Simulation summary

Compound, Case, Functional, Remark, q_Bader(In) [e], Total Bader charge of the ligands [e], Displacement of the In atom away from the surface [angstrom], Smallest bond length linking the indium atom to the surface [angstrom], Number of surface atoms still bonded to the In atom
bare bixbyite In2O3(111), "top In atom (originally bonded to 5 O) carrying 2 CH3COO (the surface has 2 H on its O atoms), 1.78 nm² cell", r²SCAN+rVV10, a state may be metastable, 2.00, -1.47, 0.15, 2.08, 5